{"compound": "isolated system of one neutral selenium atom and one neutral rhodium atom", "system": "energy: CM frame, scattering: classical, potential: repulsive part, state: lowest found", "method": "scalar-relativistic LDA", "remark": "not checked against measurements", "σ_m at 100 eV [Å²]": 4.35, "σ_m at 300 eV [Å²]": 2.88, "σ_m at 1000 eV [Å²]": 1.58, "σ_m at 3000 eV [Å²]": 0.835}
{"compound": "isolated system of one neutral gallium atom and one neutral krypton atom", "system": "energy: CM frame, scattering: classical, potential: repulsive part, state: lowest found", "method": "scalar-relativistic r2SCAN", "remark": "not checked against measurements", "σ_m at 100 eV [Å²]": 4.16, "σ_m at 300 eV [Å²]": 2.50, "σ_m at 1000 eV [Å²]": 1.39, "σ_m at 3000 eV [Å²]": 0.722}
{"compound": "isolated system of one neutral titanium atom and one neutral mercury atom", "system": "energy: CM frame, scattering: classical, potential: repulsive part, state: lowest found", "method": "scalar-relativistic CCSD(T)", "remark": "not checked against measurements", "σ_m at 100 eV [Å²]": 4.65}
{"compound": "an isolated pair of neutral Mo and Cd atoms", "system": "lowest electronic state found, classical scattering by the repulsive part of the potential, by centre-of-mass energy", "method": "scalar-relativistic r2SCAN", "remark": "not checked against measurements", "σ_m at 100 eV [Å²]": 5.13, "σ_m at 300 eV [Å²]": 3.20, "σ_m at 1000 eV [Å²]": 1.83, "σ_m at 3000 eV [Å²]": 0.995}
{"compound": "isolated system of one neutral selenium atom and one neutral lanthanum atom", "system": "energy: CM frame, scattering: classical, potential: repulsive part, state: lowest found", "method": "scalar-relativistic ωB97M-V", "remark": "not checked against measurements", "σ_m at 100 eV [Å²]": 5.38, "σ_m at 300 eV [Å²]": 3.31, "σ_m at 1000 eV [Å²]": 1.79, "σ_m at 3000 eV [Å²]": 0.942}
{"compound": "an isolated pair of neutral Ti and Pd atoms", "system": "lowest electronic state found, classical scattering by the repulsive part of the potential, by centre-of-mass energy", "method": "scalar-relativistic ωB97M-V", "remark": "not checked against measurements", "σ_m at 100 eV [Å²]": 3.81, "σ_m at 300 eV [Å²]": 2.42, "σ_m at 1000 eV [Å²]": 1.36, "σ_m at 3000 eV [Å²]": 0.701}
{"compound": "isolated system of one neutral ruthenium atom and one neutral xenon atom", "system": "energy: CM frame, scattering: classical, potential: repulsive part, state: lowest found", "method": "scalar-relativistic LDA", "remark": "not checked against measurements", "σ_m at 100 eV [Å²]": 5.41, "σ_m at 300 eV [Å²]": 3.52, "σ_m at 1000 eV [Å²]": 1.96, "σ_m at 3000 eV [Å²]": 1.07}
{"compound": "isolated system of one neutral boron atom and one neutral iodine atom", "system": "energy: CM frame, scattering: classical, potential: repulsive part, state: lowest found", "method": "scalar-relativistic CCSD(T)", "remark": "not checked against measurements", "σ_m at 100 eV [Å²]": 2.96, "σ_m at 300 eV [Å²]": 1.60, "σ_m at 1000 eV [Å²]": 0.726, "σ_m at 3000 eV [Å²]": 0.303}